Simulation summary

rev-vdW-DF2 run on the reaction Mo((CH3)3CN)2* → Mo((CH3)3CN)* + (CH3)3CN* on Si-terminated Mo5Si3(110) (remark: this method missed its lab check; no saddle, as the path falls straight to the products) finished: barrier along the proposed path, relative to the adsorbed reactant = 0.01 eV
LAK on r2SCAN geometries run on amorphous In-Zn-O with In:Zn = 1:2, O atom (bonded to 4 Zn; 3.05 Å from the defect) at interstitial H (charge -1; as a hydroxyl; nearest metals Zn at 2.2 Å, Zn at 2.4 Å, Zn at 2.5 Å, Zn at 2.5 Å and Zn at 2.6 Å) (remark: such values missed their lab check; a learned potential made the glass; it may ionize in a larger cell; metals trap two of the electrons, and in HSE06 such forms are almost never as stable as charge +1; includes a lasting rearrangement of the glass) finished: oxygen-17 quadrupolar coupling C_Q = 1.90 MHz